First-principles data

Task: estimate the GLLB-SC result for SnCl2F in I4/mmm (at 6 GPa).
Answer: calculated E_g^dir 2.340 eV

Task: estimate the DFT-r2SCAN result for Mg₇Pd₂Y₃ in R3̄m.
Answer: volumetric mass density 3.909 g/cc, mean NN distance 2.897 angstrom, unit cell dimension a 5.868 angstrom, length of lattice vector c 27.77 angstrom and mean distance between the Mg site and its first-shell neighbors 2.904 angstrom

Q: What does DFT (LDA) give for Ag₄SiGeS₆ in P1?
A: The calculated band gap E_g is 0.70 eV.

Q: What does r2SCAN+D3(BJ) give for α-WCl₆ (3 GPa)?
A: The calculated E_g^dir is 1.674 eV.

Q: What does PET-MAD-S 1.6 (machine-learned potential) give for Cd₃Sn₂SeTe₄ in Cm (remark: without LO-TO splitting)?
A: The highest phonon wavenumber at q = 0 (without LO–TO splitting) is 192 cm^-1.

Q: What does AM05 give for Al₃WCo₂ in P4̄m2?
A: The atomic volume is 14.9 Å3/atom.

Task: estimate the PET-MAD-S 1.6 (machine-learned potential) result for PtAg₂F₆ in P3̄m1 (remark: doubtful: the cell is unstable against strain in DFT).
Answer: shear modulus (VRH average) 12.23 GPa, E_VRH 34.37 GPa, elastic tensor component C11 97.75 GPa, elastic tensor component C12 52.13 GPa, elastic tensor component C13 46.00 GPa and elastic tensor component C33 71.04 GPa

Task: estimate the PET-OMat-S (machine-learned potential) result for Ru4CuNi in P3m1.
Answer: bulk modulus B 239 GPa

Task: estimate the SevenNet-0 (machine-learned potential) result for AgHg₂RhMg₄ in R3̄m.
Answer: shear modulus (VRH average) 11.56 GPa, E_VRH 32.82 GPa, elastic tensor component C11 94.74 GPa, elastic tensor component C12 58.13 GPa, elastic tensor component C13 52.36 GPa and elastic tensor component C33 99.77 GPa

Q: What does HSE06+D3 give for Bi4As2Se3 in P-3m1 (-1.5% uniaxial strain along [1-100])?
A: The atomic volume is 27.7 Å3/atom.

Q: What does rVV10 give for C₂H₄Sb₄ in P2₁/c ((010)-plane biaxial strain: -2%)?
A: The DOS within ~0.4 eV of E_F is 0.168 states/eV per atom, the energy relative to the unstrained structure is 2.504 meV/atom and the direction-averaged in-plane stress σ_ip (positive for tension) is -1.107 GPa.

Q: What does DFT-PBEsol give for Sc2MnCo3 in Cmmm (on the lattice of Sc2MnRh3)?
A: The magnetization M is 0.78 Bohr magnetons per atom.